{"formula": "monoclinic AlCuHg2Se4", "sg": "Cm", "case": "under uniaxial strain of +1% in the [001] direction", "xc": "HSE", "computed band-gap energy [eV]": 0.60}
{"formula": "tetragonal GeTi8", "sg": "I4/mmm", "case": "under uniaxial strain of +2% in the [110] direction", "xc": "GGA-PBEsol", "computed band-gap energy [eV]": 0.00}
{"formula": "orthorhombic S2Sc2Se", "sg": "Immm", "case": "+4.5% shear deformation between [001] and [100]", "xc": "WC", "computed band-gap energy [eV]": 1.22}
{"formula": "tetragonal CoPdPtSi3", "sg": "P4mm", "case": "at p = 10 GPa", "xc": "DFT-LDA", "computed band-gap energy [eV]": 0.00}